CdAlSbPo (space group R3m, #160)
functional: HSE06 hybrid DFT
theoretical band gap: 0.89 eV

Tl3Bi2NpTe6 (space group C2/m, #12)
functional: HSE06 hybrid DFT
theoretical band gap: 1.00 eV

Mg5ZrIr6 (space group Cmmm, #65)
functional: r2SCAN meta-GGA
theoretical band gap: 0.00 eV

KCaHoBr6 (space group P-31c, #163)
functional: HSE06 hybrid DFT
remark: 4f levels left out
theoretical band gap: 5.80 eV

Na3LiP2O7 (space group C2221, #20)
functional: HSE06 hybrid DFT
theoretical band gap: 6.93 eV

Ba2MnSe3 (space group Cmcm)
functional: HSE06 hybrid DFT
theoretical band gap: 2.51 eV

La3PuS4 (space group C2/m, #12)
functional: HSE06 hybrid DFT
theoretical band gap: 0.00 eV

Pd4Au5Zn (space group P4/mmm, #123)
functional: r2SCAN meta-GGA
theoretical band gap: 0.00 eV

BaSeO4 (space group I41/a)
functional: r2SCAN meta-GGA
theoretical band gap: 4.71 eV

Ca3Mn2O6 (space group I4/mmm, #139)
functional: r²SCAN+U
theoretical band gap: 1.37 eV

Li3La2CeS6 (space group C2/m)
functional: HSE06 hybrid DFT
theoretical band gap: 2.71 eV

DyCrO4 (space group I4122)
functional: HSE06 hybrid DFT
remark: 4f levels left out
theoretical band gap: 1.99 eV

K3BAs2 (space group C2/c, #15)
functional: r²SCAN+rVV10
theoretical band gap: 1.82 eV

Ba2InO3I (space group P4/nmm)
functional: r²SCAN+rVV10
theoretical band gap: 2.37 eV

Sr4SbAsI2 (space group P2/m, #10)
functional: r²SCAN+rVV10
theoretical band gap: 1.37 eV

Ca3MgN2 (space group C2/m, #12)
functional: HSE06 hybrid DFT
theoretical band gap: 0.00 eV

Cs5KF6 (space group C2/m, #12)
functional: HSE06 hybrid DFT
theoretical band gap: 7.32 eV

Mn2FeO4 (space group C2/m, #12)
functional: r²SCAN+U
theoretical band gap: 0.00 eV

BaYCuTe2S (space group Cmcm, #63)
functional: HSE06 hybrid DFT
theoretical band gap: 1.24 eV

Ca2PuBr6 (space group R-3, #148)
functional: r²SCAN+rVV10
theoretical band gap: 0.47 eV

In2TaBr6 (space group P-1, #2)
functional: HSE06 hybrid DFT
theoretical band gap: 1.17 eV

Ni3Sb4O6F6 (space group I-43m, #217)
functional: GW (G₀W₀@r²SCAN)
theoretical band gap: 3.54 eV

Ba2MnScO6 (space group Fm-3m, #225)
functional: r²SCAN+U
theoretical band gap: 0.00 eV

CdSn2Cl6 (space group C2/m, #12)
functional: HSE06 hybrid DFT
theoretical band gap: 3.73 eV